Computed values

When Ba₇Sn(BO₃)₆ (No. 148) (at T = 300 K) is calculated with r2SCAN meta-GGA, the phonon thermal conductivity (κph) is 1.2 W/mK, the lattice thermal conductivity without isotope scattering is 1.2 W/mK, the lattice thermal conductivity at a grain size of 100 nm is 1.0 W/mK, the thermal diffusivity α (lattice only) is 0.62 mm²/s, the constant-volume volumetric heat capacity ρc_v is 1.94 MJ/(m³ K) and the heat-capacity-weighted anharmonic linewidth (% of frequency) is 3.3.